Calculated properties

With r2SCAN meta-GGA, we obtain for AgPdSn (Pmc21, No. 26) (at the lattice parameters of AgInSn) (remark: doubtful: a control may not isolate what it is meant to, or may not be quite as described) a density of states N(E) averaged over approximately E_F ± 0.4 eV of 0.440 states/eV per atom, a direction-averaged Drude plasma frequency of 5.093 eV and a directionally averaged resistivity–mean free path product of 13.74 10⁻¹⁶ Ω m².